[HSE06-D3(BJ)//r²SCAN+rVV10] α-cristobalite SiO2(101) with 4.9 single silanols per nm², reaction Zr-O-H* + Sn(NMe2)4 → Zr-O-Sn(NMe2)3* + HNMe2 (next cycle's ligand exchange; following O-H* + ZrCl4 → O-ZrCl3* + HCl and then O-ZrCl3* + H2O → O-ZrCl2(OH)* + HCl and then O-ZrCl2(OH)* + H2O → O-ZrCl(OH)2* + HCl and then O-ZrCl(OH)2* + H2O → O-Zr(OH)3* + HCl; the grafted Zr is bonded to one O and one OH of the surface), 1.63 nm² cell (remark: not checked against measurements): binding energy of the reactant to the surface (negative if bound) = -1.53 eV, energy of the separated products relative to the separated reactants = -1.06 eV, reaction energy from separated reactants to separated products at the most favorable site found = -1.36 eV, net energy change for adsorption plus surface reaction, starting from separated reactants and excluding product desorption = -2.15 eV, desorption energy E_des of the gaseous product = 1.09 eV